Q: What does DFT-r2SCAN give for zircon-type ErAsO₄ (remark: 4f moments left out)?
A: The net magnetic moment is 0.00 μB/atom.

Task: estimate the DFT-r2SCAN result for the tantalum niobium carbide TaNb₂C₃ [Immm, #71].
Answer: net magnetic moment 0.00 μB/atom

Task: estimate the r²SCAN+rVV10 result for PtSbSe [P2₁3, #198].
Answer: net magnetic moment 0.00 μB/atom

Q: What does r²SCAN+rVV10 give for Zr3WN6 [Cmc21]?
A: The net magnetic moment is 0.00 μB/atom.

Q: What does r²SCAN+rVV10 give for ordered Ag₂Te₀.₅Se₂.₅ [P1̄, #2]?
A: The net magnetic moment is 0.00 μB/atom.

Q: What does DFT-r2SCAN give for the hafnium iron silicide Hf₃FeSi₃ [C2/m, #12]?
A: The net magnetic moment is 0.00 μB/atom.

Q: What does DFT-r2SCAN give for SrMgAsF [P4/nmm, #129]?
A: The net magnetic moment is 0.00 μB/atom.

Q: What does DFT-r2SCAN give for the rubidium palladium platinum oxide Rb₂Pd₃PtO₆ [R3̄m, #166]?
A: The net magnetic moment is 0.00 μB/atom.